Calculated properties

When the 180° domain boundary on (101̄0) in wurtzite Al₀.₇₉₆B₀.₂₀₄N (zigzag IDB*, single disorder realization, 216 sites) is calculated with r²SCAN on r²SCAN+rVV10 geometries (remark: not checked against measurements; the path didn't fully converge), the mean domain-wall motion barrier (rigid planar wall, one step) is 440 mJ/m².
When the 180° domain boundary on (101̄0) in wurtzite Al₀.₈₃₃Mg₀.₀₈₃Zr₀.₀₈₃N (zigzag IDB*, single disorder realization, 216 sites) is calculated with HSE06 on r²SCAN+rVV10 geometries (remark: not checked against measurements; the path didn't fully converge), the mean domain-wall motion barrier (rigid planar wall, one step) is 344 mJ/m².
We ran r²SCAN+rVV10 on the 180° domain boundary on (101̄0) in wurtzite Al₀.₅₈₃In₀.₄₁₇N (zigzag IDB*, single disorder realization, 216 sites) (remark: not checked against measurements; the path didn't fully converge) and found that its mean domain-wall motion barrier (rigid planar wall, one step) is 526 mJ/m².
We ran r²SCAN+rVV10 on the 180° domain boundary on (112̄0) in wurtzite Al₀.₇₅₀Y₀.₂₅₀N (armchair domain wall, single random-alloy snapshot (240 sites)) (remark: not checked against measurements; the path didn't fully converge) and found that its mean domain-wall motion barrier (rigid planar wall, one step) is 179 mJ/m².
We ran LDA on r²SCAN+rVV10 geometries on the (100)-oriented 180° domain wall in tetragonal Pb₀.₈₃₃Ca₀.₁₆₇TiO₃ (random solid solution, one 180-site model) (remark: not checked against measurements; may not be converged with the cell's length) and found that its mean domain-wall motion barrier (rigid planar wall, one step) is 189 mJ/m².
We ran PBEsol on r²SCAN+rVV10 geometries on the 180° domain wall on (10-10) in wurtzite Al0.417In0.583N (the zigzag inversion boundary IDB*, one random arrangement of 216 sites) (remark: not checked against measurements; the path didn't fully converge) and found that its mean domain-wall motion barrier (rigid planar wall, one step) is 478 mJ/m².
We ran r²SCAN on r²SCAN+rVV10 geometries on the 180° domain boundary on (101̄0) in wurtzite Al₀.₈₃₃Mg₀.₀₈₃Hf₀.₀₈₃N (zigzag IDB*, single disorder realization, 216 sites) (remark: not checked against measurements; the path didn't fully converge) and found that its mean domain-wall motion barrier (rigid planar wall, one step) is 357 mJ/m².